compound  space group  case  theory  remark  result  observed
MnAlN2  I-42d  -  DFT (r2SCAN)  the magnetic order is undecided  net magnetization 0.00 μ_B/atom  -
Mg2Ga2O5  P-1  -  DFT (r2SCAN)  -  formation energy from the elements -2.48 eV atom⁻¹  -
scandium tungsten boride (ScWB4)  Cmmm  -  DFT (r2SCAN)  -  V/N 9.9 A^3/atom  -
FeSnSe2O6  P-1  -  r2SCAN+U+rVV10  -  maximum magnetic moment on an individual atom 3.92 Bohr magnetons; energy of the lowest non-ferromagnetic order relative to the ferromagnetic state -130 meV per magnetic atom  -
Pt3Ge5  Pmn21  -  DFT (r2SCAN)  -  calculated density 10.88 g/cm3; energy relative to competing phases 25 meV atom⁻¹; cohesive energy 4.91 eV atom⁻¹; N(E_F) 0.23 per eV per atom  -
cubic BaZrO3  -  -  the RPA on formation and cohesion (on r2SCAN's orbitals)  -  cohesive energy E_coh from ACFDT-RPA 6.61 eV atom⁻¹  -
Al2V2O7  P-1  (-121) surface  DFT (r2SCAN)  -  VBM depth below vacuum 5.56 eV  -
bismuth indium tungsten selenide (BiInWSe5)  P1  -  r2SCAN+rVV10  -  V/N 25.4 A^3/atom  -
NaSbF6  R-3  -  hybrid DFT (HSE06)  -  theoretical E_g^dir 7.82 eV  -
aluminum fluoride (AlF3)  P6_322  -  DFT (r2SCAN)  -  calculated density 3.59 g/cm3; energy relative to competing phases 51 meV atom⁻¹; cohesive energy 5.38 eV atom⁻¹  AlF3 (R-3c): cohesive energy 2067.5 kJ/mol, or 5.3571 eV per atom (298 K, standard enthalpy of atomisation); AlF3 (trigonal, R-3c): density 3.1 g/cm³
manganese aluminum carbide (Mn2AlC)  P6_3/mmc  -  DFT (r2SCAN)  -  bulk modulus B 166 GPa  -
yttrium gold ruthenium oxide (YAuRu2O6)  P-3  -  DFT (r2SCAN)  the magnetic order is undecided  net magnetization 0.00 μ_B/atom  -
yttrium hafnium silicide (Y2HfSi)  P4/mbm  -  DFT (r2SCAN)  -  calculated density 6.24 g/cm3; cohesive energy 5.26 eV atom⁻¹; N(E_F) 0.655 per eV per atom  -
copper indium tungsten oxide (CuIn2WO4)  P2_1/c  -  DFT (r2SCAN)  -  formation energy from the elements -1.38 eV atom⁻¹  -
ordered Ga0.2Al0.8N  Cc  -  DFT (r2SCAN)  -  formation energy from the elements -1.43 eV atom⁻¹  -
GeP2  Pnma  -  DFT (r2SCAN)  -  net magnetization 0.00 μ_B/atom  -
Co3Ge  Pm-3m  -  DFT (r2SCAN)  -  maximum magnetic moment on an individual atom 1.64 Bohr magnetons; saturation magnetisation μ_0M_s 0.00 T; absolute spin polarisation at the Fermi level 0.00 %  -
thulium chromium germanide (TmCrGe)  Cmcm  -  DFT (r2SCAN)  -  formation energy from the elements -0.58 eV atom⁻¹  -
barium iron nitride (Ba2FeN)  I4/mcm  -  DFT (r2SCAN)  -  formation energy from the elements -0.39 eV atom⁻¹  -
ZnAl2Se4  I-4  -  DD-r2SCANH with spin-orbit coupling  -  lowest direct band-to-band transition energy minus band gap in DD-r2SCANH 0.00 eV  -
gadolinium palladium oxide (Gd4PdO7)  C2/m  -  hybrid DFT (HSE06)  -  theoretical energy band gap 2.34 eV  -
Cs2TeI4Cl2  C2/m  -  DFT (r2SCAN)  -  theoretical E_g^dir 2.14 eV  -
gallium silicide (GaSi)  P-1  -  DFT (r2SCAN)  -  calculated density 4.02 g/cm3; energy relative to competing phases 61 meV atom⁻¹; cohesive energy 3.69 eV atom⁻¹; N(E_F) 0.15 per eV per atom  -
GaHfSbO6  P321  -  r2SCAN+rVV10  -  formation energy from the elements -2.51 eV atom⁻¹  -
iron gallium oxide (Fe3Ga5O12)  P-6m2  -  hybrid DFT (HSE06)  -  theoretical energy band gap 3.13 eV  -
Tm2GeTe4  Pc  -  r2SCAN+rVV10  4f levels left out  theoretical E_g^dir 0.80 eV  -
ZnAl2B2ON4  P2_1  -  DFT (r2SCAN)  -  formation energy from the elements -1.38 eV atom⁻¹  -
cobalt aluminum sulfide (Co2Al2S5)  Pm  -  r2SCAN+rVV10  -  calculated density 3.25 g/cm3; energy relative to competing phases 24 meV atom⁻¹; cohesive energy 4.56 eV atom⁻¹  -
silver indium aluminum oxide (Ag2InAlO4)  Pc  -  DFT (r2SCAN)  -  V/N 14.4 A^3/atom  -
potassium lead oxide (K4PbO4)  P-1  -  DFT (r2SCAN)  -  ε_elec from r2SCAN 2.91  -
Co2Zn3  I4/mmm  double counting: fixed, bands: r2scan, kelvin: 600  r2SCAN+DMFT at 600 K with a fixed double counting, paramagnetic  -  band gap of the paramagnetic state from DMFT 0.0 eV; largest PM-state long-lived site magnetic moment along one axis calculated with DMFT 0.54 Bohr magnetons; largest instantaneous local magnetic moment along one axis from DMFT 1.39 Bohr magnetons  -
magnesium beryllium hydride (MgBe2H6)  C2/c  -  DFT (r2SCAN)  the crystal is unstable  reaction energy for H2 evolution 0.22 eV per molecule  -